First-principles data

[r2SCAN] PtAg3 (I4/mmm), gold at the silver position (site 1 of 2), 1 in every 24 substituted: energy of substitution = -0.11 eV